DFT results

r²SCAN+rVV10 run on (001) Sr₂ZnSbN surface (P2₁/m), Sr termination above Sb, from the bulk band edges finished: VBM depth below vacuum = 2.55 eV
DFT-HSE06 run on Pb4ZrTi3O12 (I4mm), (100) surface, ending in half a plane of Pb4O4 over ZrTi3O8, from the bulk band edges finished: VBM depth below vacuum = 5.72 eV
DFT-r2SCAN run on (210) RbBF₄ surface (Pnma), F termination above F and RbBF₂, from the bulk band edges finished: VBM depth below vacuum = 9.53 eV
r²SCAN+U run on (010) Co₂(TeO₃)F₂ surface (Pnma), F termination above Co, from the bulk band edges finished: VBM depth below vacuum = 6.65 eV
DFT-HSE06 run on (011) double perovskite NaCa₂IO₆ surface, a half-occupied layer of Na termination above O, from the bulk band edges finished: VBM depth below vacuum = 6.11 eV
DFT-HSE06 run on (101) Ba₃Fe₂O₆ surface (I4/mmm), FeO termination above O, from the bulk band edges finished: VBM depth below vacuum = 5.10 eV
DFT-r2SCAN run on (111) gamma-Ge₃N₄ surface, a half-occupied layer of Ge termination above 4 N, from the bulk band edges finished: VBM depth below vacuum = 6.03 eV
DFT-HSE06 run on (001) AgHg₂GaS₄ surface (I4̄2m), a half-occupied layer of Hg termination above 2 S, from the bulk band edges finished: VBM depth below vacuum = 5.97 eV
DFT-r2SCAN run on (110) cubic Sr₂Si surface, a half-occupied layer of Sr₂Si termination above Sr₂Si, from the bulk band edges finished: VBM depth below vacuum = 3.00 eV
DFT-HSE06 run on (110) SrGaMoO₅ surface (C2/c), O termination above Sr, from the bulk band edges finished: VBM depth below vacuum = 4.34 eV
DFT-r2SCAN run on (100) MgGa₂V₃O₈ surface (C2/m), MgVO₄ termination above Ga, from the bulk band edges finished: VBM depth below vacuum = 4.21 eV
DFT-r2SCAN run on (001) AgCuAl₂Se₄ surface (I4̄2m), Ag (out of AgCu) termination above 2 Se, from the bulk band edges finished: VBM depth below vacuum = 4.56 eV
r²SCAN+rVV10 run on (100) La₄N₂Se₃ surface (C2/c), a half-occupied layer of Se termination above Se and La, from the bulk band edges finished: VBM depth below vacuum = 5.73 eV
DFT-HSE06 run on (110) LaCrO₃ surface (Pm3̄m), a half-occupied layer of O termination above LaCrO, from the bulk band edges finished: VBM depth below vacuum = 6.11 eV
DFT-HSE06 run on (0001) CaTi₄(PO₄)₆ surface (R3̄), Ti termination above 3 O, from the bulk band edges finished: VBM depth below vacuum = 9.80 eV
DFT-r2SCAN run on (101̄0) stillwellite-type LaGeBO₅ surface (P3₁), O termination above O, LaGe and O, from the bulk band edges finished: VBM depth below vacuum = 7.59 eV
r²SCAN+U run on (110) Ba₂NiRhO₆ surface (Fm3̄m), 2 O termination above Ba₂NiRhO₂, from the bulk band edges finished: VBM depth below vacuum = 6.06 eV
DFT-r2SCAN run on CdGeN2 (Pna21), (010) surface, ending in N over CdGe, from the bulk band edges finished: VBM depth below vacuum = 6.13 eV
DFT-HSE06 run on (101̄1) Gd₃YO₆ surface (R3̄), a half-occupied layer of Gd termination above O and O, from the bulk band edges finished: VBM depth below vacuum = 5.85 eV
DFT-r2SCAN run on (001) Cd₂SnSiP₄ surface (I4̄), a half-occupied layer of P termination above CdSi, from the bulk band edges finished: VBM depth below vacuum = 5.83 eV
DFT-HSE06 run on (101̄4) AgRuO₃ surface (R3̄), O termination above O and RuO, from the bulk band edges finished: VBM depth below vacuum = 6.58 eV
DFT-r2SCAN run on Cu3N (Pm-3m), (100) surface, ending in half a plane of Cu over Cu2N, from the bulk band edges finished: VBM depth below vacuum = 3.55 eV
DFT-HSE06 run on (101) tetragonal BaWO₄ surface, Ba termination above O, from the bulk band edges finished: VBM depth below vacuum = 6.66 eV
DFT-HSE06 run on (001) RbNbO₃ surface (P1̄), a half-occupied layer of Rb termination above Rb and O, from the bulk band edges finished: VBM depth below vacuum = 5.20 eV
DFT-HSE06 run on (111̄) ZnNiP₄O₁₂ surface (C2/c), O (out of PO) termination above P, O, O (out of ZnO), a half-occupied layer of O and 2 O, from the bulk band edges finished: VBM depth below vacuum = 10.36 eV
r²SCAN+rVV10 run on (100) Ga₄SbAs₃ surface (P4̄3m), a half-occupied layer of SbAs termination above 2 Ga, from the bulk band edges finished: VBM depth below vacuum = 5.01 eV
DFT-r2SCAN run on (001) RbSm(CO₃)₂ surface (C2/c), O termination above O and O, from the bulk band edges (remark: 4f levels left out) finished: VBM depth below vacuum = 6.68 eV
DFT-r2SCAN run on (100) half-Heusler YNiBi surface, a half-occupied layer of Ni termination above YBi, from the bulk band edges finished: VBM depth below vacuum = 3.62 eV
DFT-r2SCAN run on double perovskite Ba2ScNbO6 (Fm-3m), (110) surface, ending in half a plane of O over half a plane of O and Ba2ScNbO2, from the bulk band edges finished: VBM depth below vacuum = 6.40 eV
DFT-HSE06 run on (310) CdIn₂S₄ surface (Fd3̄m), a half-occupied layer of InS₂ termination above S, from the bulk band edges finished: VBM depth below vacuum = 6.99 eV
DFT-r2SCAN run on (010) KNp(SO₄)₂ surface (P1̄), O termination above O and K, from the bulk band edges finished: VBM depth below vacuum = 4.74 eV
DFT-HSE06 run on (010) Ti(CO₃)₂ surface (P2₁/c), O termination above Ti, from the bulk band edges finished: VBM depth below vacuum = 10.55 eV